Simulation summary

ZnSiO3 (space group Pbca) by r2SCAN => density ρ 4.24 g/cm³, energy above the lowest-energy combination of other phases 29 meV/atom, E_coh 5.39 eV atom⁻¹; vs observed: ZnSiO3 (ilmenite, R-3): density 5.253 g/cm³ (X-ray density, powder X-ray diffraction)
SrMnSbF (space group P4/nmm) by r2SCAN+rVV10 => density ρ 5.42 g/cm³, energy above the lowest-energy combination of other phases -54 meV/atom, E_coh 4.35 eV atom⁻¹
CoGa15Si8Te8 (space group C2) by r2SCAN+rVV10 => density ρ 4.86 g/cm³, energy above the lowest-energy combination of other phases 112 meV/atom, E_coh 3.54 eV atom⁻¹
cubic BaGa3Os (space group Pm-3m, #221) by r2SCAN => density ρ 7.82 g/cm³, energy above the lowest-energy combination of other phases -42 meV/atom, E_coh 4.20 eV atom⁻¹, D(E_F) 0.37 per eV per atom